Computed values

GaNiLa (011) [P2_1/c], nonmagnetic calculation by DFT (r2SCAN) => work function 2.64 eV
ZrVGe [P4/nmm], (001) surface by DFT (r2SCAN) => work function 2.77 eV
Sc2NiGe6 [Cmmm], (041) surface, no spin by DFT (r2SCAN) => work function 4.23 eV
Ba3Pt7Au8 [Cmmm], (110) surface by DFT (r2SCAN) => work function 4.12 eV
CoYSi2 (111) [Cmcm], nonmagnetic calculation by DFT (r2SCAN) => work function 4.25 eV
Cu6As (21-30) [P6_3/m] by DFT (r2SCAN) => work function 4.46 eV
VRe2 [I4/mmm], (102) surface by DFT (r2SCAN) => work function 4.34 eV
Hf26N35 (20-1) [C2/m] by DFT (r2SCAN) => work function 5.71 eV
NiLa2SrS2 (010) [Cmcm], nonmagnetic calculation by DFT (r2SCAN) => work function 1.82 eV
molybdenum disilicide (102) [Pnma] by DFT (r2SCAN) => work function 4.53 eV; vs measured: MoSi2 (I4/mmm): work function = 4.73 eV
Ga4Rh3 (100) [P4/mmm], another cut of the same face by r2SCAN+rVV10 => work function 4.64 eV
SnSbSe2S2 (0001) [P-3m1] by r2SCAN+rVV10 => work function 6.22 eV